Crystal, Symmetry, Case, Method, Remark, Isotropic ⁷⁵As hyperfine coupling a [MHz], Axial ⁷⁵As hyperfine coupling b (A∥ = a + 2b) [MHz]
zinc-blende GaAs, F-43m, "O on As's site next to Sn on Ga's site, charge +1, spin 1/2, about C3v symmetry, nucleus: As with 4 Ga at 2.45 to 2.46 Å, 6.26 Å from the atom with the most spin, mean of 3 alike", hybrid DFT (HSE06), this charge is never the stable one; the isotropic part lacks core polarization; in a test radical the isotropic part was over 25% off the all-electron value, 22.4, 7.75